Task: estimate the PET-OMAD-S (machine-learned potential) result for SrPbBi₂ in P4/mmm.
Answer: formation energy -0.50 eV/atom

Q: What does r²SCAN give for Sc₂MnCuC in P4/mmm (remark: not the ground state; doubtful)?
A: The formation energy is -0.37 eV/atom.

Q: What does GGA-PBEsol give for MnRh₂Cd₄ in P4/mmm?
A: The formation energy is 0.07 eV/atom.

Task: estimate the GGA-PBEsol result for MnRh₂Sb in I4/mmm.
Answer: formation energy -0.33 eV/atom